Calculated properties

HSE06 hybrid DFT run on Nb2WB6 (niobium tungsten boride) in R-3m (remark: doubtful: the cell and its end members may not have kept one structure) finished: energy of mixing from NbB2 and WB2 in the P6/mmm structure = -2.718 meV/atom